DFT results

At the BEEF-vdW on rev-vdW-DF2 geometries level, an ordered monolayer of the phosphonic acid C10H6F17O3P (R-PO(OH)2 → RPO3* + H2, R = 1H,1H,2H,2H-perfluorodecyl) on unmodified TiN (100) surface (3.74 molecules per nm², 2 per cell) (remark: not checked against measurements) shows a reaction energy per molecule (from the uncoated surface and the gas, negative if favourable) of -3.47 eV and a work function of the uncoated surface of 3.14 eV.
According to r²SCAN+rVV10 on rev-vdW-DF2 geometries, an ordered monolayer of the phosphonic acid C18H39O3P (R-PO(OH)2 → RPO3* + H2, R = octadecyl) on adsorbate-free Cu(100) surface (5.26 molecules per nm², 2 per cell) (remark: not checked against measurements) has a reaction energy per molecule (from the uncoated surface and the gas, negative if favourable) of -2.27 eV and a work function of the uncoated surface of 4.66 eV.